Q: What does HSE06 hybrid DFT give for Zn on Si's site near the interface of pseudomorphic Si0.75Ge0.25 on Si(001) (2.0 Å into the Si from interface 1, Si coordination 4) (remark: one site in one model; shallow levels aren't counted)?
A: The stable charge with the Fermi level at the VBM of Si0.75Ge0.25 is 0.00 e and the stable charge with the Fermi level at the CBM of Si0.75Ge0.25 is -2 e.

Task: estimate the TASK result for a V_Ge center in the near-interface region of SiO2-on-Si0.75Ge0.25(110) with Si0.75Ge0.25 strained in plane to Si (at a depth of 2.9 Å in the Si0.75Ge0.25 from interface 1, with 1 Ge + 3 Si as nearest neighbors) (remark: one site in one model; shallow levels aren't counted).
Answer: stable charge with the Fermi level at the VBM of Si0.75Ge0.25 0.00 e and stable charge with the Fermi level at the CBM of Si0.75Ge0.25 -2 e